Simulation summary

cesium lead iodide (Cs₂PbI₄) (space group C2/m) was studied in DFT-PBEsol, where its theoretical band-gap energy equals 2.4 eV.
NaCeSe2 (space group R-3m) was studied in DFT (LDA), where its atomic volume equals 25 Å³ per atom.
Within r²SCAN+rVV10, AgBiO2 (space group C2/m) is found to have a formation energy of -0.8 eV atom⁻¹.
In3 P2 Sb1 (space group Imm2) (at the lattice parameters of In₃P₂As) was studied in DFT (r2SCAN), where its average nearest-neighbor distance ⟨d_NN⟩ equals 2.542 Å and its mean distance d_avg of the 4 nearest atoms from the Sb site equals 2.740 Å.
Within PBEsol0, Cd2HgS3 (space group P63mc) is found to have a theoretical band-gap energy of 1.9 eV.
Within r²SCAN+D4+SOC, RbMgH2F (space group P4/mmm) is found to have a theoretical direct band gap of 4.539 eV.
Within PET-MAD-S 1.6 (machine-learned potential), S2 Sb1 Sc1 (space group P1) (at the lattice parameters of ScBiS₂) (remark: doubtful) is found to have a lowest zone-center optical phonon frequency (negative if imaginary) of 44.24 1/cm.
Within DFT-PBEsol, intermetallic TaRh (space group Pmma) (remark: without LO-TO splitting) is found to have an ω_max(Γ) of 201 1/cm.
Within DFT-PBEsol, Be6 O1 S5 (space group P31m) is found to have a static relative permittivity of 8.
Within DFT (r2SCAN), Br1 Cl4 Cs2 I1 Th1 (space group Cm) is found to have a mass per unit volume of 4.078 g/cm^3, an average nearest-neighbor distance ⟨d_NN⟩ of 2.974 Å, a unit-cell parameter a of 14.13 Å, a lattice parameter b of 7.777 Å, a c lattice constant of 6.274 Å and a conventional unit cell angle β of 91.72 degrees.
molybdenum oxide (MoO₂) (space group Fm3̄m) was studied in DFT (LDA), where its net magnetization equals 0.6 Bohr magnetons per atom.
Within DFT-PBEsol, Ba2 Li1 O1 Sb1 (space group P4/mmm) is found to have a lowest zone-center optical phonon frequency (negative if imaginary) of -220.4 1/cm.